{"compound": "Ga₃SiCN₃", "space_group": "Pm", "method": "hybrid DFT (HSE06)", "calculated bandgap energy [eV]": 3.87}
{"compound": "TlKO", "space_group": "C2/m", "method": "hybrid DFT (HSE06)", "calculated bandgap energy [eV]": 1.87}
{"compound": "ZnTa2N4", "space_group": "Fd-3m", "method": "hybrid DFT (HSE06)", "calculated bandgap energy [eV]": 1.13}
{"compound": "MoSn₇Ag₃₂Se₃₂", "space_group": "Cm", "method": "hybrid DFT (HSE06)", "calculated bandgap energy [eV]": 0.76}